Computed values

Crystal	Space group	System	Theory	Remark	Formation energy [eV]
tetragonal Ca5GaGe2	I4/mcm, tetragonal	neutral vacant gallium site, 32-atom host supercell, chemical potentials taken from the elemental phases	DFT-PBEsol	-	1.10
monoclinic CuGaSn3O8	Cm, monoclinic	neutral vacant tin site (site 2 of 2), 26-atom host supercell, chemical potentials taken from the elemental phases	MACE-MPA-0 (machine-learned potential)	-	5.67
rhombohedral Zr2Nb2C3	R-3m, rhombohedral	neutral antisite niobium on the zirconium sublattice, 28-atom host supercell, chemical potentials taken from the elemental phases	DFT-PBEsol	-	0.29
monoclinic Ta6Nb2CN3	P2/m, monoclinic	neutral antisite tantalum on the niobium sublattice, 24-atom host supercell, chemical potentials taken from the elemental phases	DFT-PBEsol	-	-0.05
Ti6Ga2O	Fm-3m	neutral O vacancy, 36-atom cell, from the pure elements	DFT-r2SCAN	-	6.08
rhombohedral InBiSe2	R3m, rhombohedral	neutral vacant selenium site (site 1 of 2), 28-atom host supercell, chemical potentials taken from the elemental phases	DFT-PBEsol	doubtful	1.92
monoclinic ordered BiSbS0.5Te2.5	Cm, monoclinic	neutral antisite sulfur on the antimony sublattice (site 2 of 2), 30-atom host supercell, chemical potentials taken from the elemental phases	PBEsol+D3	doubtful: it includes the strain energy of another functional's geometry	1.49
tetragonal Ti3VMn4	P4/mmm, tetragonal	neutral antisite vanadium on the titanium sublattice (site 1 of 2), 32-atom host supercell, chemical potentials taken from the elemental phases	DFT-PBEsol	-	-0.15
tetragonal NbCo2Pt	P4/mmm, tetragonal	neutral vacant cobalt site, 32-atom host supercell, chemical potentials taken from the elemental phases	DFT-r2SCAN	-	1.69
CaCO3-IIIb	-	neutral vacant carbon site (site 2 of 2), 40-atom host supercell, chemical potentials taken from the elemental phases	r2SCAN+D3(BJ)-ATM	doubtful: it includes the strain energy of another functional's geometry	6.77
Mo3ReS4Se4	Pmm2	neutral Se vacancy (next to 3 Mo), 24-atom cell, from the pure elements	TM	doubtful: it includes the strain energy of another functional's geometry	3.08
triclinic Pt4Cu3Al3	P1, triclinic	neutral vacant copper site (next to 2 Al, 4 Cu and 5 Pt), 30-atom host supercell, chemical potentials taken from the elemental phases	PET-MAD-S 1.6 (machine-learned potential)	-	1.12
cubic V6PdAl	Pm-3, cubic	neutral vacant vanadium site, 32-atom host supercell, chemical potentials taken from the elemental phases	DFT-HSE06	doubtful: it includes the strain energy of another functional's geometry	2.66
rhombohedral Hf3TiVN5	R3m, rhombohedral	neutral vacant vanadium site, 40-atom host supercell, chemical potentials taken from the elemental phases	r2SCAN+D3(BJ)	doubtful: it includes the strain energy of another functional's geometry	1.35
trigonal Cd2ZnSSe2	P3m1, trigonal	neutral vacant cadmium site (site 2 of 4), 36-atom host supercell, chemical potentials taken from the elemental phases	r2SCAN+SOC	doubtful: it includes the strain energy of another functional's geometry	4.32
trigonal MgZnAl	P31m, trigonal	neutral antisite aluminum on the zinc sublattice (next to 3 Al and 6 Mg), 27-atom host supercell, chemical potentials taken from the elemental phases	DFT-PBEsol	-	0.29
SrAs	Immm	neutral As vacancy, 32-atom cell, Sr-rich	vdW-DF-C09	doubtful: it includes the strain energy of another functional's geometry	-0.45
orthorhombic MgMoO4	Cmcm, orthorhombic	neutral vacant magnesium site, 36-atom host supercell, chemical potentials taken from the elemental phases	r2SCAN+rVV10	doubtful: it includes the strain energy of another functional's geometry	10.51
tetragonal TaMnNi14	P4/mmm, tetragonal	neutral interstitial nitrogen, 32-atom host supercell, chemical potentials taken from the elemental phases	PET-OMat-S (machine-learned potential)	-	0.34
trigonal ordered TaW0.5Mo0.5C2	P3m1, trigonal	neutral antisite tantalum on the tungsten sublattice, 32-atom host supercell, chemical potentials taken from the elemental phases	DFT (LDA)	doubtful: it includes the strain energy of another functional's geometry	-0.03
θ-Al2O3	-	neutral vacant aluminum site (4-fold site), 30-atom cell, O-rich growth conditions	PBEsol+D3(BJ)	doubtful: it includes the strain energy of another functional's geometry	4.77
orthorhombic Au3Cu5	Cmmm, orthorhombic	neutral antisite copper on the gold sublattice (next to 4 Au and 8 Cu), 32-atom cell, Cu-rich growth conditions	DFT-PBEsol	-	-0.02
SrAu3Ge	C2/m	neutral Sr interstitial, 30-atom cell, from the pure elements	r2SCAN+SOC	doubtful: it includes the strain energy of another functional's geometry	0.35
tetragonal ordered Si0.5Ge0.5	P4122, tetragonal	neutral vacant germanium site, 64-atom cell, Si-rich growth conditions	DFT-PBEsol	-	2.96